First-principles data

| Compound | System | Method | Remark | Result |
|---|---|---|---|---|
| amorphous indium-gallium oxide (2:1 In:Ga) | In atom (bonded to 5 O; to 6 O without the defect; 2.99 Å from the defect) at interstitial H (charge -1; as H on metal; nearest metals Ga at 1.6 Å, In at 2.5 Å, In at 2.8 Å, In at 3.0 Å and Ga at 3.2 Å) | DFT-r2SCAN | such values missed their lab check, which had only other elements; a learned potential made the glass; usually not the lowest form at this charge | nuclear quadrupole interaction constant C_Q(¹¹⁵In) 212 MHz; asymmetry parameter η of the electric field gradient tensor 0.11 |
| amorphous In-Ga-Zn-O (In:Ga:Zn = 2:3:1) | In atom (bonded to 4 O and 1 H; to 6 O without the defect; 1.99 Å from the defect) at an O vacancy holding two H (charge 0; as two H on metals; the missing O was bonded to 2 In and 1 Ga; nearest metals Ga at 1.8 Å, In at 2.1 Å, In at 2.5 Å, Ga at 3.0 Å and Zn at 3.0 Å) | DFT-r2SCAN | such values missed their lab check, which had only other elements; a learned potential made the glass | nuclear quadrupole interaction constant C_Q(¹¹⁵In) -127 MHz; asymmetry parameter η of the electric field gradient tensor 0.73 |
| amorphous In-Zn oxide (In:Zn = 5:1) | In atom (bonded to 6 O at 2.09 to 2.33 Å), defect-free, quenched sample 3 | LAK on r2SCAN geometries | such values missed their lab check, which had only other elements; a learned potential made the glass | nuclear quadrupole interaction constant C_Q(¹¹⁵In) -238 MHz |
| amorphous In-Ga oxide (In:Ga = 1:1) | In atom (bonded to 5 O at 2.04 to 2.26 Å) (the higher in coupling of 2 such), defect-free, quenched sample 6 | LAK on r2SCAN geometries | such values missed their lab check, which had only other elements; a learned potential made the glass; the sign means little, as η is near 1 | nuclear quadrupole interaction constant C_Q(¹¹⁵In) 214 MHz |
| amorphous In-Ga oxide (In:Ga = 1:5) | In atom (bonded to 4 O; to 5 O without the defect; 2.22 Å from the defect) at an O vacancy holding one H (charge +1; as H on metal; the missing O was bonded to 1 In and 2 Ga; nearest metals Ga at 1.7 Å, In at 2.2 Å, Ga at 2.8 Å, Ga at 3.0 Å and Ga at 3.3 Å) | DFT-r2SCAN | such values missed their lab check, which had only other elements; a learned potential made the glass; includes a lasting rearrangement of the glass | nuclear quadrupole interaction constant C_Q(¹¹⁵In) 138 MHz; asymmetry parameter η of the electric field gradient tensor 0.25 |
| amorphous indium-gallium oxide (3:1 In:Ga) | In atom (bonded to 5 O; 3.37 Å from the defect) at interstitial H (charge +1; as a hydroxyl; nearest metals In at 2.6 Å, In at 2.6 Å, In at 2.6 Å, In at 2.8 Å and In at 3.2 Å) | HSE06 on r2SCAN geometries | such values missed their lab check, which had only other elements; a learned potential made the glass; includes a lasting rearrangement of the glass | nuclear quadrupole interaction constant C_Q(¹¹⁵In) 205 MHz |
| amorphous indium-zinc oxide (1:1 In:Zn) | In atom (bonded to 5 O; 3.48 Å from the defect) at interstitial H (charge -1; as a hydroxyl; nearest metals Zn at 2.3 Å, In at 2.5 Å, Zn at 2.5 Å, Zn at 2.7 Å and In at 3.0 Å) | DFT-r2SCAN | such values missed their lab check, which had only other elements; a learned potential made the glass; it may ionize in a larger cell; metals trap two of the electrons, and in HSE06 such forms are almost never as stable as charge +1; includes a lasting rearrangement of the glass | nuclear quadrupole interaction constant C_Q(¹¹⁵In) -290 MHz; asymmetry parameter η of the electric field gradient tensor 0.39 |
| amorphous In-Ga-Zn-O (In:Ga:Zn = 2:1:3) | In atom (bonded to 6 O at 2.08 to 2.33 Å), pristine, quenched model 5 | LAK on r2SCAN geometries | such values missed their lab check, which had only other elements; a learned potential made the glass | nuclear quadrupole interaction constant C_Q(¹¹⁵In) 110 MHz |
| amorphous indium-zinc oxide (2:1 In:Zn) | In atom (bonded to 5 O; 3.69 Å from the defect) at an O vacancy (charge 0; the missing O was bonded to 1 In and 2 Zn; nearest metals Zn at 1.7 Å, In at 1.8 Å, Zn at 2.4 Å, In at 3.5 Å and In at 3.5 Å) | HSE06 on r2SCAN geometries | such values missed their lab check, which had only other elements; a learned potential made the glass; includes a lasting rearrangement of the glass | nuclear quadrupole interaction constant C_Q(¹¹⁵In) 215 MHz |
| amorphous In-Ga-Zn-O (In:Ga:Zn = 3:2:1) | In atom (bonded to 6 O; 3.78 Å from the defect) at an O vacancy holding one H (charge -1; as H on metal; the missing O was bonded to 1 In, 1 Ga and 1 Zn; nearest metals In at 1.7 Å, Ga at 1.8 Å, Ga at 2.7 Å, Ga at 3.1 Å and In at 3.7 Å) | LAK on r2SCAN geometries | such values missed their lab check, which had only other elements; a learned potential made the glass; metals trap two of the electrons, and in HSE06 such forms are almost never as stable as charge +1; includes a lasting rearrangement of the glass | nuclear quadrupole interaction constant C_Q(¹¹⁵In) -183 MHz |
| amorphous In-Ga-Zn-O (In:Ga:Zn = 10:1:1) | In atom (bonded to 5 O; 3.78 Å from the defect) at an O vacancy (charge +2; the missing O was bonded to 4 In; nearest metals In at 2.2 Å, In at 2.4 Å, In at 2.7 Å, In at 2.8 Å and In at 3.5 Å) | DFT-r2SCAN | such values missed their lab check, which had only other elements; a learned potential made the glass | nuclear quadrupole interaction constant C_Q(¹¹⁵In) 195 MHz; asymmetry parameter η of the electric field gradient tensor 0.55 |
| amorphous In-Ga-Zn-O (In:Ga:Zn = 3:1:1) | In atom (bonded to 5 O; 3.49 Å from the defect) at an O vacancy with one H 4.0 Å away (charge -1; as H on metal; the missing O was bonded to 2 In and 2 Zn; the metals nearest to the vacant site are Ga at 1.6 Å, In at 1.6 Å, Zn at 2.1 Å, Ga at 3.2 Å and Zn at 3.4 Å) | LAK on r2SCAN geometries | such values missed their lab check, which had only other elements; a learned potential made the glass; it may ionize in a larger cell; metals trap two of the electrons, and in HSE06 such forms are almost never as stable as charge +1 | nuclear quadrupole interaction constant C_Q(¹¹⁵In) 182 MHz |
| amorphous In-Ga-Zn oxide (In:Ga:Zn = 1:2:1) | In atom (bonded to 6 O at 2.09 to 2.52 Å), defect-free, quenched sample 8 | r2SCAN with semicore states | such values missed their lab check, which had only other elements; a learned potential made the glass | nuclear quadrupole interaction constant C_Q(¹¹⁵In) 220 MHz |
| amorphous In2O3 | In atom (bonded to 4 O at 1.99 to 2.15 Å), defect-free, quenched sample 7 | r2SCAN with semicore states | such values missed their lab check, which had only other elements; a learned potential made the glass | nuclear quadrupole interaction constant C_Q(¹¹⁵In) 323 MHz |
| amorphous In-Ga-Zn-O (In:Ga:Zn = 1:3:6) | In atom (bonded to 5 O; 2.79 Å from the defect) at interstitial H (charge -1; as H on metal; nearest metals Zn at 1.7 Å, Ga at 1.9 Å, Ga at 2.8 Å, In at 2.8 Å and Zn at 2.9 Å) | HSE06 on r2SCAN geometries | such values missed their lab check, which had only other elements; a learned potential made the glass; usually not the lowest form at this charge | nuclear quadrupole interaction constant C_Q(¹¹⁵In) -108 MHz |
| amorphous In-Ga-Zn oxide (In:Ga:Zn = 5:1:3) | In atom (bonded to 6 O; to 5 O without the defect; 2.56 Å from the defect) at interstitial H (charge -1; as a hydroxyl; nearest metals Zn at 2.6 Å, Zn at 2.6 Å, In at 2.6 Å, In at 2.6 Å and Ga at 2.7 Å) | DFT-r2SCAN | such values missed their lab check, which had only other elements; a learned potential made the glass; metals trap two of the electrons, and in HSE06 such forms are almost never as stable as charge +1; includes a lasting rearrangement of the glass | nuclear quadrupole interaction constant C_Q(¹¹⁵In) -104 MHz; asymmetry parameter η of the electric field gradient tensor 0.82 |
| amorphous indium-gallium oxide (1:2 In:Ga) | In atom (bonded to 6 O; 2.98 Å from the defect) at interstitial H (charge +1; as a hydroxyl; nearest metals Ga at 2.3 Å, In at 2.6 Å, In at 2.6 Å, Ga at 2.7 Å and Ga at 2.7 Å) | HSE06 on r2SCAN geometries | such values missed their lab check, which had only other elements; a learned potential made the glass | nuclear quadrupole interaction constant C_Q(¹¹⁵In) -341 MHz |
| amorphous In-Ga-Zn oxide (In:Ga:Zn = 5:1:6) | In atom (bonded to 6 O; 3.92 Å from the defect) at an O vacancy holding two H (charge +2; as one H on metal and a hydroxyl; the missing O was bonded to 4 Zn; nearest metals Zn at 1.9 Å, Zn at 1.9 Å, Zn at 2.0 Å, Zn at 2.0 Å and Ga at 3.6 Å) | DFT-r2SCAN | such values missed their lab check, which had only other elements; a learned potential made the glass | nuclear quadrupole interaction constant C_Q(¹¹⁵In) 228 MHz; asymmetry parameter η of the electric field gradient tensor 0.79 |
| InGaZnO4 in the amorphous state | In atom (bonded to 6 O; 3.78 Å from the defect) at an O vacancy holding one H (charge -1; as H on metal; the missing O was bonded to 2 Ga and 1 Zn; nearest metals Ga at 1.5 Å, Ga at 1.5 Å, Zn at 2.0 Å, Zn at 3.8 Å and In at 3.8 Å) | LAK on r2SCAN geometries | such values missed their lab check, which had only other elements; a learned potential made the glass; metals trap two of the electrons, and in HSE06 such forms are almost never as stable as charge +1; the sign means little, as η is near 1 | nuclear quadrupole interaction constant C_Q(¹¹⁵In) -231 MHz |
| amorphous In-Ga-Zn oxide (In:Ga:Zn = 4:1:1) | In atom (bonded to 5 O and 1 H; to 6 O without the defect; 2.08 Å from the defect) at an O vacancy holding one H (charge +1; as H on metal; the missing O was bonded to 4 In; nearest metals In at 2.1 Å, In at 2.2 Å, In at 2.3 Å, In at 2.8 Å and In at 3.8 Å) | HSE06 on r2SCAN geometries | such values missed their lab check, which had only other elements; a learned potential made the glass | nuclear quadrupole interaction constant C_Q(¹¹⁵In) 263 MHz |
| amorphous In-Ga-Zn oxide (In:Ga:Zn = 2:1:2) | In atom (with a share of the trapped electrons; neighbours O at 2.07, 2.12, 2.27 and 2.43 Å; nearest metal Zn at 2.56 Å; 2.67 Å from the defect) at interstitial H (charge -1; as a hydroxyl; nearest metals Zn at 2.4 Å, Zn at 2.5 Å, In at 2.7 Å, In at 2.9 Å and In at 3.0 Å) | DFT-r2SCAN | such values missed their lab check, which had only other elements; a learned potential made the glass; it may ionize in a larger cell; metals trap two of the electrons, and in HSE06 such forms are almost never as stable as charge +1; includes a lasting rearrangement of the glass; the sign means little, as η is near 1 | nuclear quadrupole interaction constant C_Q(¹¹⁵In) -308 MHz; asymmetry parameter η of the electric field gradient tensor 0.93 |
| amorphous In-Ga-Zn-O (In:Ga:Zn = 1:1:4) | In atom (bonded to 5 O; 3.93 Å from the defect) at an O vacancy with one H 4.2 Å away (charge -1; as H on metal; the missing O was bonded to 1 In and 3 Zn; the metals nearest to the vacant site are Ga at 1.5 Å, In at 1.8 Å, Zn at 2.5 Å, Zn at 2.6 Å and Zn at 3.3 Å) | LAK on r2SCAN geometries | such values missed their lab check, which had only other elements; a learned potential made the glass; metals trap two of the electrons, and in HSE06 such forms are almost never as stable as charge +1 | nuclear quadrupole interaction constant C_Q(¹¹⁵In) -176 MHz |
| amorphous indium-zinc oxide (1:2 In:Zn) | In atom (bonded to 5 O; 3.65 Å from the defect) at an O vacancy holding one H (charge -1; as H on metal; the missing O was bonded to 3 Zn; nearest metals Zn at 1.7 Å, Zn at 1.7 Å, Zn at 2.8 Å, Zn at 3.1 Å and In at 3.1 Å) | DFT-r2SCAN | such values missed their lab check, which had only other elements; a learned potential made the glass; it may ionize in a larger cell; metals trap two of the electrons, and in HSE06 such forms are almost never as stable as charge +1; includes a lasting rearrangement of the glass; the sign means little, as η is near 1 | nuclear quadrupole interaction constant C_Q(¹¹⁵In) -277 MHz; asymmetry parameter η of the electric field gradient tensor 0.93 |
| amorphous indium-zinc oxide (1:3 In:Zn) | In atom (with a share of the trapped electrons; neighbours O at 2.10, 2.13, 2.26, 2.36 and 2.36 Å; nearest metal Zn at 3.00 Å; 2.18 Å from the defect) at an O vacancy (charge 0; the missing O was bonded to 2 In and 2 Zn; nearest metals Zn at 1.8 Å, In at 2.2 Å, In at 2.2 Å, Zn at 2.4 Å and Zn at 3.1 Å) | DFT-r2SCAN | such values missed their lab check, which had only other elements; a learned potential made the glass; it may ionize in a larger cell | nuclear quadrupole interaction constant C_Q(¹¹⁵In) -295 MHz; asymmetry parameter η of the electric field gradient tensor 0.54 |